Computed values

Formula	Space group	Case	Theory	Remark	Calcium-43 NQCC [MHz]	Spin-up minus spin-down electron count in the atom's Voronoi cell [electrons]
C-type yttrium oxide	-	yttrium-site aluminum next to yttrium-site calcium, charge 0, spin 1/2, on the Y site with 6 O at a mean 2.28 Å and the Y site with 6 O at a mean 2.28 Å, about C1 symmetry, nucleus: Ca with 6 O at 2.33 to 2.55 Å, part of the defect, 2.37 Å from the atom with the most spin	PBEsol on HSE06 geometries	a lower, rearranged state exists	-4.09	-0.004
wurtzite AlN	P63mc	Be on Al's site next to Ca on Al's site, charge -1, spin 1/2, about C1 symmetry, nucleus: Ca with 5 N at 2.18 to 2.92 Å, part of the defect, 2.21 Å from the atom with the most spin	r²SCAN on HSE06 geometries	-	-2.19	0.051
wurtzite gallium nitride	-	gallium-site calcium next to gallium-site iron, charge -1, spin 5/2, about Cs symmetry, nucleus: Ca with 4 N at 2.22 to 2.24 Å, part of the defect, 3.17 Å from the atom with the most spin	PBEsol on HSE06 geometries	-	-0.32	0.021
β-Ga2O3	C2/m	Ca on Ga's site next to Zn on Ga's site, charge -1, spin 1/2, on the Ga site with 4 O at a mean 1.84 Å and the Ga site with 6 O at a mean 2.00 Å, about C1 symmetry, nucleus: Ca with 6 O at 2.18 to 2.32 Å, part of the defect, 2.24 Å from the atom with the most spin	PBEsol on HSE06 geometries	-	2.62	-0.003
α-alumina	-	aluminum-site calcium next to aluminum-site germanium, charge +1, spin 1/2, about C1 symmetry, nucleus: Ca with 6 O at 2.06 to 2.37 Å, part of the defect, 4.08 Å from the atom with the most spin	r²SCAN on HSE06 geometries	-	-5.32	0.015